DFT results

With r²SCAN on r²SCAN+rVV10 geometries, we obtain for a surface Zn atom (bonded to 4 O; 1.3 Å below the adsorbate-free surface's top heavy atom; one of 3 alike) beside reacted ZnEt2 (split into C2H5Zn (on O) and C2H5 (on Zn)) on hydroxylated w-ZnO(0001) with a bridging OH coverage of 5.6 nm⁻² (0.92 nm⁻² coverage) (remark: the slab has an unscreened polarization field; other products may be lower) a net Bader charge of the zinc atom in the ground state of 1.29 e, a Bader charge of Zn with the core hole (hole charge included) of 1.84 e and a spread of the Zn 2p3/2 initial-state shifts across like atoms (highest minus lowest) of 0.11 eV.

Calculations on the point defect V_S in zinc-blende ZnS (space group F-43m, No. 216) (net charge 0 e) with DFT (r2SCAN) (remark: the vacancy's electrons may be shared out unevenly) yield a Zn Bader charge averaged over 3 atoms located 1.8 Å from the center of the defect of 0.64 e, a Zn Bader charge (one atom, 2.7 Å from the defect center) of 0.89 e, a S Bader charge averaged over 6 atoms located 3.6 Å from the center of the defect of -0.94 e and a S Bader charge averaged over 6 atoms located 3.8 Å from the center of the defect of -0.94 e.